{"formula": "cubic nickel monoaluminide", "sg": "Pm-3m", "case": "fluorine interstitial migration, p(HF) = p(H2) = 1 bar, assuming a dilute solution and no compound formation", "xc": "RPBE + harmonic transition-state theory on rescaled r2SCAN geometries and vibrations", "remark": "not checked against measurements", "log10 P (permeability in atoms/m/s, T = 100 °C)": -27.0, "log10 P (permeability in atoms/m/s, T = 400 °C)": -7.0, "log10 P (permeability in atoms/m/s, T = 800 °C)": 2.4}
{"formula": "cubic platinum dialuminide", "sg": "Fm-3m", "case": "fluorine interstitial migration, p(HF) = p(H2) = 1 bar, assuming a dilute solution and no compound formation", "xc": "r2SCAN+rVV10 + harmonic transition-state theory on rescaled r2SCAN geometries and vibrations", "remark": "not checked against measurements; a lower, broken-up form of the interstitial isn't counted; one hop wasn't confirmed by a DFT saddle, so a barrier may be higher; in at least one functional the barrier is too small to resolve", "log10 P (permeability in atoms/m/s, T = 100 °C)": 2.3, "log10 P (permeability in atoms/m/s, T = 400 °C)": 9.3, "log10 P (permeability in atoms/m/s, T = 800 °C)": 12.6}
{"formula": "cubic copper", "sg": "Fm-3m", "case": "iodine interstitial migration, at rest I takes a site of Cu and pushes that atom out, under 1 bar each of HI and H2, as if the solution stayed dilute and no compound formed", "xc": "PBEsol + harmonic transition-state theory on rescaled r2SCAN geometries and vibrations", "remark": "not checked against measurements; the small cell strains the interstitial, raising its energy; the small cell strains the saddle, raising its energy", "log10 P (permeability in atoms/m/s, T = 100 °C)": -78.0, "log10 P (permeability in atoms/m/s, T = 400 °C)": -35.4, "log10 P (permeability in atoms/m/s, T = 800 °C)": -15.6}
{"formula": "cubic AlIr", "sg": "Pm-3m", "case": "nitrogen interstitial migration, p(NH3) = p(H2) = 1 bar, assuming a dilute solution and no compound formation", "xc": "RPBE + harmonic transition-state theory on rescaled r2SCAN geometries and vibrations", "remark": "not checked against measurements; the real crystal is probably full of vacancies, unlike this ideal one", "log10 P (permeability in atoms/m/s, T = 100 °C)": -34.7, "log10 P (permeability in atoms/m/s, T = 400 °C)": -8.5, "log10 P (permeability in atoms/m/s, T = 800 °C)": 3.9}
{"formula": "cubic platinum", "sg": "Fm-3m", "case": "fluorine interstitial migration, P_F2 = 1 bar, hypothetical dilute solution with compound formation suppressed", "xc": "PBEsol + harmonic transition-state theory on rescaled r2SCAN geometries and vibrations", "remark": "not checked against measurements; run without spin, though r2SCAN would give the crystal moments", "log10 P (permeability in atoms/m/s, T = 100 °C)": -30.1, "log10 P (permeability in atoms/m/s, T = 400 °C)": -8.4, "log10 P (permeability in atoms/m/s, T = 800 °C)": 1.7}
{"formula": "cubic molybdenum", "sg": "Im-3m", "case": "sulfur interstitial migration, p(H2S) = p(H2) = 1 bar, assuming a dilute solution and no compound formation", "xc": "PBEsol + harmonic transition-state theory on rescaled r2SCAN geometries and vibrations", "remark": "not checked against measurements; the barrier differs much at the rougher settings that chose the path", "log10 P (permeability in atoms/m/s, T = 100 °C)": -36.4, "log10 P (permeability in atoms/m/s, T = 400 °C)": -11.8, "log10 P (permeability in atoms/m/s, T = 800 °C)": -0.2}
{"formula": "cubic cobalt aluminide", "sg": "Pm-3m", "case": "boron interstitial migration, p(B2H6) = p(H2) = 1 bar, assuming a dilute solution and no compound formation", "xc": "r2SCAN+rVV10 + harmonic transition-state theory on rescaled r2SCAN geometries and vibrations", "remark": "not checked against measurements; run without spin, though r2SCAN would give the crystal moments", "log10 P (permeability in atoms/m/s, T = 100 °C)": -28.8, "log10 P (permeability in atoms/m/s, T = 400 °C)": -3.6, "log10 P (permeability in atoms/m/s, T = 800 °C)": 8.2}
{"formula": "hexagonal tantalum nitride", "sg": "P-6m2", "case": "fluorine interstitial migration, parallel to [001] (fastest direction), F2 pressure of 1 bar, dilute-solution approximation, ignoring compound precipitation", "xc": "RPBE + harmonic transition-state theory on rescaled r2SCAN geometries and vibrations", "remark": "not checked against measurements; a lower path may have been missed", "log10 P (permeability in atoms/m/s, T = 100 °C)": -48.7, "log10 P (permeability in atoms/m/s, T = 400 °C)": -19.1, "log10 P (permeability in atoms/m/s, T = 800 °C)": -5.3}
{"formula": "WN", "sg": "Pm-3m", "case": "H migration by the interstitial mechanism, no tunneling, under 1 bar of H2, as if the solution stayed dilute and no compound formed", "xc": "r2SCAN+rVV10 + harmonic transition-state theory on rescaled r2SCAN geometries and vibrations", "remark": "not checked against measurements", "log10 P (permeability in atoms/m/s, T = 100 °C)": -5.6, "log10 P (permeability in atoms/m/s, T = 400 °C)": 5.6, "log10 P (permeability in atoms/m/s, T = 800 °C)": 10.9}
{"formula": "cubic palladium", "sg": "Fm-3m", "case": "oxygen interstitial migration, p(H2O) = p(H2) = 1 bar, assuming a dilute solution and no compound formation", "xc": "PBEsol + harmonic transition-state theory on rescaled r2SCAN geometries and vibrations", "remark": "the same calculation in r2SCAN missed its lab check on diffusivities; run without spin, though r2SCAN would give the crystal moments", "log10 P (permeability in atoms/m/s, T = 100 °C)": -35.0, "log10 P (permeability in atoms/m/s, T = 400 °C)": -10.2, "log10 P (permeability in atoms/m/s, T = 800 °C)": 1.4}
{"formula": "TiN", "sg": "Fm-3m", "case": "I migration by the interstitial mechanism, at rest I takes a site of N and pushes that atom out, under 1 bar of I2, as if the solution stayed dilute and no compound formed", "xc": "r2SCAN + harmonic transition-state theory", "remark": "not checked against measurements; the small cell strains the interstitial, raising its energy; the small cell strains the saddle, raising its energy; a lower path may have been missed", "log10 P (permeability in atoms/m/s, T = 100 °C)": -237.2, "log10 P (permeability in atoms/m/s, T = 400 °C)": -123.7, "log10 P (permeability in atoms/m/s, T = 800 °C)": -71.0}
{"formula": "Rh", "sg": "Fm-3m", "case": "F migration by the interstitial mechanism, under 1 bar of F2, as if the solution stayed dilute and no compound formed", "xc": "RPBE + harmonic transition-state theory on rescaled r2SCAN geometries and vibrations", "remark": "not checked against measurements", "log10 P (permeability in atoms/m/s, T = 100 °C)": -31.5, "log10 P (permeability in atoms/m/s, T = 400 °C)": -9.6, "log10 P (permeability in atoms/m/s, T = 800 °C)": 0.6}
{"formula": "cubic scandium trialuminide", "sg": "Pm-3m", "case": "phosphorus interstitial migration, P_P2 = 1 bar, hypothetical dilute solution with compound formation suppressed", "xc": "r2SCAN+rVV10 + harmonic transition-state theory on rescaled r2SCAN geometries and vibrations", "remark": "not checked against measurements", "log10 P (permeability in atoms/m/s, T = 100 °C)": -18.6, "log10 P (permeability in atoms/m/s, T = 400 °C)": -2.3, "log10 P (permeability in atoms/m/s, T = 800 °C)": 5.2}
{"formula": "NbAl3", "sg": "I4/mmm", "case": "H migration by the interstitial mechanism, no tunneling, in the fastest direction, within the (001) plane, under 1 bar of H2, as if the solution stayed dilute and no compound formed", "xc": "RPBE + harmonic transition-state theory on rescaled r2SCAN geometries and vibrations", "remark": "not checked against measurements", "log10 P (permeability in atoms/m/s, T = 100 °C)": 3.6, "log10 P (permeability in atoms/m/s, T = 400 °C)": 10.6, "log10 P (permeability in atoms/m/s, T = 800 °C)": 13.9}
{"formula": "cubic trinickel silicide", "sg": "Pm-3m", "case": "boron interstitial migration, p(B2H6) = p(H2) = 1 bar, assuming a dilute solution and no compound formation", "xc": "r2SCAN + harmonic transition-state theory", "remark": "not checked against measurements", "log10 P (permeability in atoms/m/s, T = 100 °C)": -3.8, "log10 P (permeability in atoms/m/s, T = 400 °C)": 10.4}
{"formula": "orthorhombic titanium disilicide", "sg": "Cmcm", "case": "oxygen interstitial migration, parallel to [001] (fastest direction), O2 pressure of 1 bar, dilute-solution approximation, ignoring compound precipitation", "xc": "RPBE + harmonic transition-state theory on rescaled r2SCAN geometries and vibrations", "remark": "not checked against measurements; reaching this path from the most stable site may cost more", "log10 P (permeability in atoms/m/s, T = 100 °C)": 12.3, "log10 P (permeability in atoms/m/s, T = 400 °C)": 14.6, "log10 P (permeability in atoms/m/s, T = 800 °C)": 15.8}